With PBEsol, we obtain for an Al_{Ga} center in InGaAsSb in Pmm2, orthorhombic (substitution level 1/8) (remark: doubtful) a substitution energy of -0.13 eV. Calculations on Cs2O6BrCl in Cm, monoclinic with PBEsol (remark: without LO-TO splitting) yield a highest Γ-point phonon frequency of 914 cm-1. Calculations on the (010) face of Sn2Ge2SeTe3 in Cm, monoclinic (4.3 Å thick film) with HSE06@PBE yield a calculated energy band gap of 1.22 eV. Calculations on the (111) surface of RhAl3 in Pm-3m (17.7 Å film) with rSCAN yield a work function φ of 4.40 eV. Calculations on the (001) surface of FeB-type MnB in Pnma (8.1 Å film) with PBEsol yield a net magnetization of 0.78 μB per atom. Calculations on a Ti_{Sc} center in ScInO3 in R-3, rhombohedral (25% Ti substitution) with PBE (remark: doubtful: the moment doesn't fit the electron count, so bands are partly filled on this k-mesh) yield a M_tot per cell of 0.756 μB and a max. atomic spin moment m_s of 0.393 μB. With PBEsol, we obtain for the (11-20) face of CaAgGaSb2 in P3m1, trigonal (4.5 Å thick film) an EA of 3.56 eV. Calculations on a neutral V_{Hf} center (next to 3 N) in Hf4Al2CN in P-3m1, trigonal (32 atoms per supercell, pure elements as reference) with PBEsol yield a formation energy E_f of 3.57 eV.